DFT results

formula; symmetry; functional; result; experiment
tetragonal CuCdGeO4; P4122; HSE06; "theoretical smallest direct gap 2.73 eV; calculated density 6.46 g/cm³; energy above the lowest-energy combination of other phases 50 meV per atom"; -
monoclinic Li2HgGaAlS5; C2; HSE06; theoretical smallest direct gap 3.14 eV; -
AgCu3Mo2Te8; C2; HSE06; "theoretical smallest direct gap 1.07 eV; theoretical E_g (with SOC) 0.77 eV"; -
orthorhombic LuHfTaN4; Cmc21; r2SCAN; theoretical smallest direct gap 0.70 eV; -
Mg2ZnBeTe4; I-4; HSE06; "theoretical smallest direct gap 3.10 eV; theoretical E_g (with SOC) 2.80 eV"; -
monoclinic Ag(S8)2(AsF6); C2/c; HSE06; theoretical smallest direct gap 3.66 eV; -
tetragonal Li3Cd2Zn2NbS8; P-4; HSE06; theoretical smallest direct gap 2.24 eV; -
rhombohedral Rb7InTe4; R-3m; HSE06; "theoretical smallest direct gap 2.21 eV; theoretical E_g (with SOC) 2.07 eV"; -
La8PdTa7O31F; P1; r2SCANh; "theoretical smallest direct gap 2.20 eV; theoretical E_g (with SOC) 2.18 eV; calculated density 7.62 g/cm³; energy above the lowest-energy combination of other phases 36 meV per atom"; -
rhombohedral Pb3CdS4; R-3m; HSE06; "theoretical smallest direct gap 1.13 eV; theoretical E_g (with SOC) 0.71 eV"; -
monoclinic Gd2W4O15; P21/c; HSE06; "theoretical smallest direct gap 5.51 eV; theoretical E_g (with SOC) 5.40 eV"; -
NaSr3SbO6; R-3c; HSE06; theoretical smallest direct gap 5.04 eV; -
triclinic Bi10Ge4O23; P1; HSEsol; "theoretical smallest direct gap 3.53 eV; calculated density 8.22 g/cm³; energy above the lowest-energy combination of other phases 39 meV per atom"; -
orthorhombic ThTe2 (thorium ditelluride); Pnma; HSE06; "theoretical smallest direct gap 0.59 eV; theoretical E_g (with SOC) 0.26 eV"; -
orthorhombic Zn3(AsO4)2 (zinc arsenate); Cmce; HSE06; "theoretical smallest direct gap 4.04 eV; calculated density 5.48 g/cm³; energy above the lowest-energy combination of other phases 56 meV per atom"; Zn3(AsO4)2 (phase not stated): density 4.913 g/cm³ (288 K)
monoclinic HfV2MoO10; Pc; HSE06; theoretical smallest direct gap 3.62 eV; -
majindeite (Mg2Mo3O8); -; r2SCANh; "theoretical smallest direct gap 2.78 eV; theoretical E_g (with SOC) 2.78 eV; calculated density 5.47 g/cm³"; -
Hf6Rh7As3Te4; R3; r2SCAN; theoretical smallest direct gap 0.68 eV; -
cubic RuSn; P213; HSE06; "theoretical smallest direct gap 0.54 eV; theoretical E_g (with SOC) 0.34 eV"; -
rhombohedral Gd16O25; R3; HSE06; theoretical smallest direct gap 0.37 eV; -
rhombohedral NaNb3Mo2O14; R32; HSE06; "theoretical smallest direct gap 4.45 eV; theoretical E_g (with SOC) 4.15 eV; calculated density 3.67 g/cm³; energy above the lowest-energy combination of other phases 45 meV per atom"; -
trigonal Mg3ZnTeSe3; P3m1; HSE06; "theoretical smallest direct gap 2.51 eV; theoretical E_g (with SOC) 2.21 eV"; -
rhombohedral CmBN2; R-3c; HSE06; "theoretical smallest direct gap 3.40 eV; theoretical E_g (with SOC) 3.17 eV"; -
triclinic Hf7O11N2; P1; HSE06; "theoretical smallest direct gap 5.10 eV; theoretical E_g (with SOC) 5.02 eV"; -